According to r²SCAN, Cu3 Sb1 Te4 (space group No. 12) has a near-Fermi-level density of states (DOS, window half-width ≈ 0.4 eV) of 0.396 states/eV per atom and a highest Γ-point phonon frequency of the simulation cell of 203.2 cm^-1.
At the HISS level, Ga3 Mg2 Si1 Y6 (space group No. 107) shows a near-Fermi-level density of states (DOS, window half-width ≈ 0.4 eV) of 0.469 states/eV per atom.
According to WC, AlB2-type TiB2 has a near-Fermi-level density of states (DOS, window half-width ≈ 0.4 eV) of 0.146 states/eV per atom.
At the AM05 level, Cr1 N2 Ti1 (space group No. 123) shows a near-Fermi-level density of states (DOS, window half-width ≈ 0.4 eV) of 0.496 states/eV per atom, a near-E_F spin polarization of 24.59 % and a highest spin moment of any atom of 2.309 μB.